Q: What does PET-OMAD-S (machine-learned potential) give for YSc₄N₅ (I4/mmm, #139)?
A: The lowest optical phonon at the zone centre (negative if imaginary) is 135.2 cm⁻¹.

Q: What does DFT (PBEsol) give for As_Si (next to 2 Nb, 6 Si and 4 Ta) in ordered Nb₀.₅Ta₀.₅Si (Pmm2, #25) (6.25% As doping)?
A: The density of states within about 0.4 eV of the Fermi level is 0.440 states/eV per atom.

Q: What does MACE-MPA-0 (machine-learned potential) give for InGaScAlO₆ (Cm, #8)?
A: The volume is 12.2 Å³/atom.

Task: estimate the MACE-MPA-0 (machine-learned potential) result for neutral Ti_V in Ti₃V₂Si₃ (P6₃/mcm, #193) (32-atom cell, μi = μi(pure element)).
Answer: formation energy -0.11 eV

Q: What does rev-vdW-DF2 give for CoC2N2S2 (C2/m)?
A: The formation energy is 0.11 eV/atom.
In experiments on it, the formation enthalpy is 24.2 kcal/mol (298 K, thiocyanate).

Q: What does DFT (PBEsol) give for LiCuGa₂S₄ (Fmm2, #42)?
A: The calculated band gap is 1.12 eV.

Task: estimate the DFT-LDA result for ordered Hf₀.₅Ti₀.₅Si₂ (F222, #22) (remark: doubtful: it includes the strain energy of another functional's geometry).
Answer: formation energy -0.60 eV/atom

Q: What does PBE+D3(BJ) give for a neutral Si vacancy in Be2GeSiAs4 (I-4) (40-atom cell, from the pure elements)?
A: The formation energy is 3.54 eV.

Q: What does WC give for Co₂NiSi₆ (P-3m1, #164)?
A: The density of states within about 0.4 eV of the Fermi level is 0.228 states/eV per atom.

Q: What does DFT (PBE) give for HfSnGe2O8 (C222)?
A: The density is 6.258 g/cm³, the mean distance to the nearest neighbour is 1.947 Å, the lattice constant a is 5.499 Å, the lattice constant b is 10.01 Å, the lattice constant c is 5.500 Å and the mean distance from Sn to its 6 nearest neighbours is 2.073 Å.

Task: estimate the DFT (PBEsol) result for the (100) surface of SnSi2 (I41/amd) (4.1 Å film, hydrogen-capped).
Answer: ionization potential 4.71 eV

Task: estimate the AM05 result for a (001) slab of CoFe (~8 Å slab cut parallel to the {110} planes of the cubic parent structure).
Answer: density of states within about 0.2 eV of the Fermi level 1.407 states/eV per atom, spin polarisation near the Fermi level -73.17 % and largest spin moment on one atom 2.629 μB

Task: estimate the SevenNet-0+D3(BJ) (machine-learned potential) result for Sb substituting for Sn in 2H-SnS2 (P-3m1) (1 in 9).
Answer: substitution energy 0.78 eV

Q: What does revPBE give for a (0001)-oriented surface of AuAg₃ (P6₃/mmc, #194) (film 4.7 angstroms in thickness) (remark: doubtful)?
A: The density of states within about 0.2 eV of the Fermi level is 0.270 states/eV per atom.

Task: estimate the DFT (PBEsol) result for Zn_Cu in CoCuO₄ (Cmmm, #65) (substituted fraction x = 1/4).
Answer: density of states within about 0.4 eV of the Fermi level 0.723 states/eV per atom, spin polarisation near the Fermi level -22.42 %, net spin moment of the cell 8.543 μB and largest spin moment on one atom 0.950 μB

Q: What does DFT (PBEsol) give for a (001)-oriented surface of ordered Ge₀.₅Si₀.₅O₂ (P2₁/c, #14) (film 4.7 angstroms in thickness)?
A: The ionization potential is 8.29 eV.